Calculated properties

| Compound | Symmetry | Case | Functional | Strain energy [meV atom⁻¹] | Half-trace of the in-plane stress tensor (compression negative) [GPa] |
|---|---|---|---|---|---|
| monoclinic SrAsH | P21/m | biaxially strained by -1.6% in the (010) plane | rVV10+SOC | 2.513 | -1.153 |